First-principles data

formula & symmetry & experiment & theory & ΔH$_{f}$ [eV per atom] \\
\hline
K2AgVS4 & Fddd & - & vdW-DF3-opt2 & -1.00 \\
orthorhombic CsHoZnTe$_{3}$ & Cmcm & - & PBEsol & -1.07 \\
tetragonal Ru$_{2}$Ge$_{3}$ & - & - & r²SCAN0 & -0.52 \\
FeB-type TiSi & Pnma & formation enthalpy = -0.85 eV/atom (orthorhombic) & r²SCAN-L & -0.71 \\
tetragonal LuAg$_{2}$ & I4/mmm & - & r²SCANh & -0.31 \\
CsSbSe2 & P21/c & - & r²SCAN, corrected for spin-orbit coupling & -0.84 \\
orthorhombic PrScO$_{3}$ & - & - & SCAN & -3.82 \\
pyrite-type RhSe$_{2}$ & - & - & r2SCAN & -0.45 \\
L12 FeNi3 & Pm-3m & - & vdW-DF-cx & -0.09 \\
cubic Laves phase NbCr$_{2}$ & - & formation enthalpy = -5 kcal/mol (298 K) & B3LYP & 0.52 \\
Pd2HfGa & Fm-3m & - & revPBE & -0.70 \\
Pd2Si & P-62m & formation enthalpy = -240.2 kJ/mol, or -0.8297 eV/atom & RPBE & -0.66 \\